{"compound": "magnesium beryllium telluride (MgBe3Te4)", "space_group": "Pmn21", "system": "carriers: holes", "method": "HSE06 without spin-orbit coupling, averaged at 300 K, over all directions", "non-SOC HSE06 average mh* [m0]": 0.65}
{"compound": "Al2ZnAs2Te", "space_group": "Cmc21", "system": "carriers: holes", "method": "HSE06 without spin-orbit coupling, averaged at 300 K, over all directions", "non-SOC HSE06 average mh* [m0]": 0.60}
{"compound": "MgSrSbCl", "space_group": "R-3m", "system": "carriers: holes", "method": "HSE06 without spin-orbit coupling, averaged at 300 K, over all directions", "non-SOC HSE06 average mh* [m0]": 0.96}